Computed values

With r²SCAN+rVV10, we obtain for NiAs-type beryllium telluride a magnetic moment per atom of 0.00 μ_B/atom.